monoclinic Ir4Co4Si3Ge in Pm, monoclinic
functional: GGA-PBEsol
magnetic moment per atom: 0.1 μB/atom

tetragonal dizinc titanate, (001) biaxial strain, ε = +0.75%
functional: GGA-PBEsol
strain energy per atom: 0.606 meV atom⁻¹
average of the two in-plane principal stresses (tension taken as positive): 1.359 GPa